Calculated properties

* monoclinic W₂MoS₄Se₂ in Cm, #8, free-standing 2D crystal, thickness of 2 layers: DFT (LDA) (remark: doubtful) electron effective mass 0.51 mₑ
* rhombohedral MgInAlO₄ in R3m, #160: DFT-PBE hole eff. mass (directional harmonic avg.) 2.529 mₑ
* trigonal Sn₂PbSeTe₂ in P3m1, #156, (112̄0) surface plane, slab thickness = 8.8 Å: HSE06@PBE theoretical energy band gap 0.98 eV
* MgHgSe2 in P3m1, (11-20) surface, 8.5 Å film: PBE+D3 ionization potential (IP) 5.76 eV
* trigonal GaAl₂As₃ in P3m1, #156, neutral Al vacancy defect (site 2 of 2), 24 atoms per supercell, pure elements as reference: WC (remark: doubtful: it includes the strain energy of another functional's geometry) E_form 3.60 eV
* trigonal Cd₃Zn₃S₄Se₂ in P3m1, #156, As on the S site (site 1 of 4), on 1 of 12 sublattice sites: PET-OMat-S (machine-learned potential) energy of substitution 2.13 eV
* CSi3 in P3m1, neutral C interstitial, 36-atom cell, Si-rich: PET-MAD-S 1.6 (machine-learned potential) E_form -0.07 eV
* alpha-aluminium sulphide in P6₁, #169: PBE+D3 (remark: doubtful: it includes the strain energy of another functional's geometry) E_form -1.16 eV atom⁻¹ [experiment: formation enthalpy = -172.9 kcal/mol (298 K, combustion microbomb calorimetry)]